crystal & symmetry & functional & electron effective mass [m_e] \\
\hline
monoclinic GeN$_2$OSi & P2$_1$ & DFT (PBE) & 0.42 \\